1. WCu in R$\bar{3}$m: GGA-PBEsol electronic DOS in a window of about ±0.2 eV centered on the Fermi energy 0.610 states/eV per atom, mean carrier speed at the Fermi energy 5.837 10⁵ m/s
2. half-Heusler ErNiSb in F-43m, -2.25% biaxial strain in the (001) plane: LDA (remark: doubtful) electronic DOS in a window of about ±0.2 eV centered on the Fermi energy 3.903 states/eV per atom